Q: What does rev-vdW-DF2 give for the band of the bend of OH bonded to Si (the highest in wavenumber of 3 such; one mode per cell) at the reacting site after the step O-H* + Si(nPr)(OMe)3 → O-Si(nPr)(OMe)2* + MeOH on α-cristobalite SiO2(101) with 4.9 single silanols per nm² (1.6 nm² cell) (remark: not checked against measurements; the product may have lower forms)?
A: The infrared intensity (per cell, field normal to the surface) is 3.1 km/mol.

Q: What does rev-vdW-DF2 give for the band of the Si-H stretch of SiH bonded to three Si (2 modes per cell) at the reacting site before the step BH3(g) + H* → BH2* + H2(g) (at a surface Si atom) on H-passivated Si(001)-2×1 (2.4 nm² supercell) (remark: not checked against measurements)?
A: The infrared intensity (per cell, field normal to the surface) is 34 km/mol.

Q: What does PBEsol give for the band of the symmetric N-H stretch of weakly hydrogen-bonded NH2 bonded to Si (2 modes per cell) at the reacting site before the step N-H* + SiH3(NiPr2) → N-SiH3* + HNiPr2 on β-Si$_3$N$_4$(0001) with 6.0 NH$_2$/nm² and 6.0 NH/nm² (1.5 nm² supercell) (remark: not checked against measurements; rough, from few k-points)?
A: The infrared intensity (per cell, summed over both in-plane directions) is 490 km/mol.

Q: What does PBEsol give for the band of the Zr-O stretch of OH bonded to Zr (3 modes per cell) on hydroxylated monoclinic ZrO$_2$(-111) slab carrying 2.3 terminal OH groups, 2.3 bridging OH groups and 2.3 H$_2$O molecules per square nanometer (1.3 nm² supercell) (remark: not checked against measurements; less sure, as it couples to atoms that were held; rough, from few k-points)?
A: The infrared intensity (per cell, summed over both in-plane directions) is 36 km/mol.

Q: What does rev-vdW-DF2 give for the band of the bend of CH bonded to two C (the 6th highest in wavenumber of 7 such; one mode per cell) at the reacting site after the step O-H* + Hf(MeCp)2Me(OMe) → O-Hf(MeCp)2(OMe)* + CH4 on hydroxyl-terminated α-Al$_2$O$_3$(0001) (15.3 μ-OH/nm²) (1.4 nm² supercell) (remark: not checked against measurements; the product may have lower forms)?
A: The infrared intensity (per cell, field normal to the surface) is 0.4 km/mol.